1. NbCu in Cmcm: r2SCAN plasma frequency 5.54 eV, vF,rms 5.28 ×10⁵ m/s, interconnect figure of merit ρλ 9.10 ×10⁻¹⁶ Ω m², ωp,min 3.58 eV, Drude plasma energy (maximum over directions) 7.01 eV, ρλ product along the best axis 6.46 ×10⁻¹⁶ Ω m²
2. AgZn2PuO6 in P1: r²SCAN+U magnetic moment per atom 0.00 μ_B/atom
3. Sc2MnCu3 in P63/mmc: r2SCAN calculated bandgap energy 0.00 eV
4. Tl2CuI3 in Pnnm: r²SCAN+rVV10 ΔEf -0.56 eV per atom
5. BaGd2NiO5 in Immm: r²SCAN+U electron effective mass along c 0.61 m_e, electron effective mass along the b axis 1.0 m_e, effective electron mass in the a direction 1.2 m_e
6. ordered HfNiCuIn0.5Al0.5 in P-4m2: r2SCAN plasma frequency 3.64 eV, vF,rms 4.40 ×10⁵ m/s, interconnect figure of merit ρλ 17.1 ×10⁻¹⁶ Ω m², ωp,min 3.49 eV, Drude plasma energy (maximum over directions) 3.72 eV, ρλ product along the best axis 16.4 ×10⁻¹⁶ Ω m²
7. Sr2PtAlO6 in P-1: r2SCAN mean atomic volume 11.5 Å³ per atom
8. C10H19Cl2N5O2 in P-1: r²SCAN+rVV10 E_hull 133 meV per atom, atomisation energy per atom 4.40 eV per atom, ρ 1.51 g/cm^3
9. Ti3Mn4Si4 in Immm: r2SCAN mean atomic volume 13.8 Å³ per atom
10. Ba8Au2Ga in Cm: r2SCAN ΔEf -0.33 eV per atom
11. Au6In2Ga in P-3m1: r2SCAN Bader partial charge averaged over Au sites -0.41 e, Bader partial charge averaged over In sites 0.83 e, Bader partial charge averaged over Ga sites 0.77 e
12. BaAgSb in P-6m2: r²SCAN+rVV10 Vzz at the Sb nucleus -14.3 ×10²¹ V/m², asymmetry parameter of the electric field gradient at Sb 0.00, size of the Sb NMR quadrupolar coupling CQ 187 MHz, highest-frequency Sb NQR line 56.2 MHz
13. MnFe4IrSi2 in P-4m2: r2SCAN (remark: metallic, and in good metals electrons carry most of the heat) Pugh's ratio B/G 3.05, longitudinal sound velocity 5.51 km s⁻¹, transverse acoustic velocity 2.63 km s⁻¹, average sound velocity 2.96 km s⁻¹, TD 386 K, amorphous limit of the lattice thermal conductivity 1.2 W m⁻¹ K⁻¹
14. Pd5Sb in C2/m: r2SCAN Bader volume averaged over Pd sites 15.8 Å^3, Bader volume averaged over Sb sites 16.2 Å^3
15. MgPdSn3 in C2/m: r2SCAN mean atomic volume 23.7 Å³ per atom
16. barium magnesium orthosilicate in P63: r2SCAN energy separation between the two highest valence bands 0.00 eV
17. ZrSbSe4 in C2/m: r²SCAN+rVV10 number of electrons in occupied 4d states per Zr atom 2.6, number of electrons in occupied 5s states per Sb atom 1.7, antimony 5s band centre (filled states only, Fermi level at zero) -9.23 eV, number of electrons in occupied 5p states per Sb atom 2.5, number of electrons in occupied 4p states per Se atom 4.5, selenium 4p band centre (filled states only, Fermi level at zero) -2.51 eV
18. PtAuZn2 in I4/mmm: r2SCAN interband imaginary permittivity ε″ at 3 eV 10, interband imaginary permittivity ε″ at 5 eV 6.2
19. Li2CrO2F in P-3m1: r²SCAN+U E_hull 2 meV per atom, ρ 3.80 g/cm^3
20. Sc2Zn2In in P4/mbm: r2SCAN Bader volume averaged over Sc sites 12.5 Å^3, Bader volume averaged over Zn sites 21.9 Å^3, Bader volume averaged over In sites 27.7 Å^3
21. Zr4AuGeC2 in P-6m2: r2SCAN (remark: metallic, and in good metals electrons carry most of the heat) Pugh's ratio B/G 2.24, longitudinal sound velocity 5.48 km s⁻¹, transverse acoustic velocity 2.90 km s⁻¹, average sound velocity 3.24 km s⁻¹, TD 377 K, amorphous limit of the lattice thermal conductivity 0.96 W m⁻¹ K⁻¹
22. Os2OCl8 in C2/m: r²SCAN+rVV10 density of states effective mass for electrons 7.8 m_e, effective density of states for electrons at room temperature 5.5e+20 cm⁻³, energy separation to the next conduction band of the same spin 0.04 eV, hole effective mass 4.6 m_e, density of states effective mass of holes 4.3 m_e, effective DOS Nv (T = 300 K) 2.2e+20 cm⁻³
23. Ti5CoNi4 in P4/mmm: r2SCAN on-site magnetic moment m_Co -1.36 Bohr magnetons
24. LiCdMoF6 in P-31c: r²SCAN+U magnetic moment per atom 0.33 μ_B/atom